DFT results

| Crystal | Symmetry | Case | Theory | Remark | Result |
|---|---|---|---|---|---|
| one Ga atom on free-standing monolayer 1T-ZrS2 with two S vacancies, one in each face and as close as they can be | - | where it lands, in a periodic sheet of 46 atoms | r2SCAN+rVV10 | the spin state depends on the k-mesh | ε_HOMO relative to E_vac on the atom's side -5.12 eV; LUMO energy referenced to vacuum at the atom-bearing face -5.01 eV |
| an N dangling bond (backed by two Si and one Ga) with added H near the interface of Si3N4 on the polar faces of GaN | - | 1.4 Å into the amorphous Si3N4 from interface 1, the Ga face, (0001), of GaN against Si3N4 | HSE06 | one site in one model; a lower structure may be missing; not checked against measurements | H binding energy, E_F at the center of the GaN band gap, reference interstitial H 1.8 Å into amorphous Si3N4, positive when bound -0.32 eV; H binding energy (positive if bound) relative to interstitial H 1.8 Å into amorphous Si3N4, Fermi level at the CBM of GaN -0.32 eV |
| amorphous InGaZnO_x (In/Ga/Zn molar ratio 1/2/1) | - | Ga atom (bonded to 4 O; 2.38 Å from the defect) at an O vacancy holding two H (charge +2; as one H on metal and a hydroxyl; the missing O was bonded to 2 Ga and 1 Zn; nearest metals Ga at 1.7 Å, Zn at 2.1 Å, Ga at 2.9 Å, Ga at 3.1 Å and Zn at 3.3 Å) | LAK on r2SCAN geometries | such values missed their lab check; a learned potential made the glass; includes a lasting rearrangement of the glass | ⁷¹Ga C_Q -15.0 MHz |
| interstitial molecular O2 in amorphous In-Ga-Zn-O with In:Ga:Zn of 2:1:2 | - | at a void-edge site hosting molecular O2 (S = 1) at q = 0, neither O coordinated to a metal, E_F = E_C, O2 gas reference | HSE06 | a learned potential made the glass; not checked against measurements, and a related check on crystals missed; without dispersion; one site in one model; includes a lasting rearrangement of the glass | energy of formation for charge state 0 1.30 eV |
| rock-salt PbSe | Fm-3m | F on Se's site | HSE06 | - | minimum F–Pb interatomic distance in charge state +1 2.52 angstrom; F dopant offset from the lattice site at q = +1 0.79 angstrom |
| amorphous InGaZnO_x (In/Ga/Zn molar ratio 3/2/1) | - | O atom (bonded to 4 In; 3.73 Å from the defect) at an O vacancy holding two H (charge 0; as two H on metals; the missing O was bonded to 1 In and 2 Ga; nearest metals Ga at 2.1 Å, In at 2.1 Å, Ga at 2.4 Å, Ga at 3.2 Å and In at 3.7 Å) | r2SCAN | not checked against measurements; a learned potential made the glass; with the core hole its sign may differ | initial-state ΔBE(O 1s) vs. the O mean in the defect-free film -0.42 eV; initial-state oxygen 1s core-electron binding energy minus that of the same atom without the defect 0.12 eV |
| 4H-silicon carbide | P63mc | substitutional S impurity at the C site paired with a Si-site vacancy, hexagonal Si site plus cubic (k) C site, M(q = +1) = 1 μ_B, M(q = 0) = 2 μ_B | DD-r2SCAN | the spin is unsure; may be a broken-symmetry spin state; such values missed their lab check | vertical transition energy for radiative electron capture, initial charge state +1 1.64 eV; optical ionization energy (vertical) for electron detrapping from charge 0 2.38 eV; vertical PL energy, valence band hole captured by the defect at q = 0 1.12 eV; vertical absorption energy for exciting a valence band electron to the defect at charge +1 1.86 eV |
| S-adsorbed Nb(110) (θ = 6.5 S/nm², initially adsorbate-free surface) | - | reaction 1/2 S2(g) → S(surface), cell area 0.92 nm² | rev-vdW-DF2//r2SCAN+rVV10 | r2SCAN+rVV10 missed its lab check | average reaction energy from zero to this coverage -3.86 eV; mean ΔE_rxn from 4.3 nm⁻² up to this coverage -3.29 eV |